densified glassy SiO$_{2}$ with a single Al interstitial, E$_{F}$ = E$_{CBM}$ − E$_{g}$/2 / r²SCAN+rVV10 on r²SCAN geometries (remark: not checked against measurements; the glass is a bond-switching model) / thermodynamically stable charge state: 1 e
gas-phase reaction InMe2(tBu) → InHMe2 + Me2C=CH2 / ωB97M-V//PBE0-D3(BJ) (remark: not checked against measurements) / reaction enthalpy at 298 K: 67.5 kJ/mol / Gibbs free energy of reaction at 298 K and 1 bar: 23 kJ/mol / Gibbs free energy of reaction at 500 K and 1 bar: -9 kJ/mol / Gibbs free energy of reaction at 700 K and 1 bar: -41 kJ/mol
the gas-phase dissociative electron attachment e⁻ + OsF5 → OsF4 + F⁻ / PBE0-D3(BJ)//ωB97X-D3(BJ) (remark: not checked against measurements; a ground state's spin is unsure) / reaction threshold energy from thermochemistry at 0 K: -0.11 eV
P21/c monoclinic phase of ZrO$_{2}$ with Pb dopants at 9.38% of cation sites and charge-neutralizing O vacancies at 4.69% of sites, fully relaxed, single Zr$_{29}$Pb$_{3}$O$_{61}$ SQS / r²SCAN+rVV10 / mean static relative permittivity at constant strain: 21.8 / lowest principal clamped static permittivity ε^S: 18.6 / intermediate principal value of the clamped static dielectric tensor: 23.2 / largest principal static relative permittivity ε^S: 23.6
(0001)-oriented wurtzite Al$_{0.75}$Sc$_{0.25}$N between short-circuited zirconium-terminated ZrN(111) electrodes, 8 cation layers thick, ordered alloy with minority cations in zigzag chains, rock-salt ZrN strained to match the film, abrupt interfaces, single domain / PBEsol with a finer k-mesh on r²SCAN+rVV10 geometries (remark: the same calculation in HSE06 missed its lab check; a band edge is near the Fermi level in r2SCAN+rVV10, so carriers may spill into the film) / Φ$_{n}$ (P pointing away from the interface): 0.17 eV / electron barrier Φ$_{e}$ at the interface with positive bound polarization charge: 1.24 eV / hole SBH at the interface on the tail side of the polarization vector: 3.52 eV / hole barrier height for polarization directed toward the interface: 2.46 eV
SiO$_{2}$(101) (α-cristobalite, 4.9 single silanols/nm²), band of the skeletal bend at C bonded to three C and N (mixed with the skeletal bend at Mo bonded to three N and O; rock of CH3 bonded to C; the 2nd highest in wavenumber of 3 such; one mode per cell) at the reacting site after the step O-H* + Mo(NtBu)2(NMe2)2 → O-Mo(NtBu)2(NMe2)* + HNMe2, computational cell 1.6 nm² in area / rev-vdW-DF2 (remark: such values missed their lab check in r2SCAN+rVV10; the product may have lower forms) / harmonic wavenumber: 454 cm⁻¹
oxygen interstitial (O_i) in a-InGaZnO$_{4}$ quenched at a rate of 270 K/ps, at a site where it rests at charge 0 as a peroxide ion, with O bonded to Ga at 2.05 Å, and O bonded to Zn at 1.98 Å, In at 2.28 Å, In at 2.29 Å, Fermi level at the conduction band minimum, against ½O2 / DFT-HSE06 (remark: a learned potential made the glass; not checked against measurements, and a related check on crystals missed; one site in one model; includes a lasting rearrangement of the glass) / defect formation energy, q = -2: -1.06 eV
a-HfO$_{2}$ (6.7 OH/nm²), reaction Ru(tmm)(CO)3 → Ru(tmm)(CO)2* + CO (Ru(tmm)(CO)3 = tricarbonyl(trimethylenemethane)ruthenium) at a full inhibitor layer of aniline (bound by aniline + OH* → C6H6N* + H2O; 4.2 per nm²), in-plane cell area 1.19 nm², pressure of the gas 10 Pa / transition-state theory on rev-vdW-DF2//r²SCAN+rVV10 (remark: not checked against measurements; a surface atom is drawn up, over an unknown barrier; from a constrained structure, not a true saddle; one patch of a glass that a learned potential made; with estimated vibrations) / Arrhenius activation energy at 250 °C, relative to the adsorbed state: 3.53 eV / log10 k$_{fwd}$ (k$_{fwd}$ in s⁻¹, adsorbed reactant) at 250 °C: -20.8 / decadic logarithm of the reaction probability per incident molecule at 250 °C: -35.3
appearance of H⁺ from gaseous GaH$_{3}$(CO) under electron impact (co-products: GaH$_{2}$(CO) + 2 e⁻) / PBE0-D3(BJ)//ωB97X-D3(BJ) (remark: not checked against measurements) / reaction threshold energy from thermochemistry at 0 K: 16.57 eV
Si(100)-(2×1):H,OH with one of each on every dimer and all OH along the same edge of the row, Zr atom (in C11H24N3Zr; bonded to 3 N and 5 C, and to O of the surface) of reacted ZrCp(NMe2)3 (turned into C11H24N3Zr (with H from the slab, on O)), adsorbed at an areal density of 0.85/nm² / r²SCAN on r²SCAN+rVV10 geometries (remark: other products may be lower) / Zr Bader charge (ground state): 2.37 e
a-InZnO (In:Zn = 1:2), O atom (bonded to 1 In and 3 Zn; 2.63 Å from the defect) at an O vacancy (charge 0; the missing O was bonded to 1 In and 3 Zn; nearest metals In at 1.3 Å, Zn at 1.7 Å, Zn at 2.4 Å, Zn at 2.6 Å and Zn at 3.5 Å) / LAK on r²SCAN geometries (remark: such values missed their lab check; a learned potential made the glass) / ¹⁷O quadrupole coupling constant (C_Q): -0.65 MHz
Hf(NMe2)4 adsorbed on hydroxylated hexagonal La2O3(0001), with 10.0 OH per nm², adsorbed as the whole molecule, 0.83 per square nanometre / r²SCAN+rVV10 (remark: one of several forms of this termination; the surface is metastable, as it has a lower form) / net atoms-in-molecules (Bader) charge on the adsorbate: -0.07 e / adsorption-induced change in vacuum level, ΔE$_{vac}$: 1.03 eV